First-principles data

compound; space group; theory; result
Cd1 In1 P1 S1; No. 160; r2SCAN+rVV10; "density 4.77 g/cm³; energy above competing phases 11 meV/atom; cohesive energy 3.20 eV/atom"
titanium palladium nitride Ti2PdN; No. 194; DFT-r2SCAN; "density 7.09 g/cm³; energy above competing phases 53 meV/atom; cohesive energy 5.81 eV/atom; states at Fermi level 0.78 per eV per atom"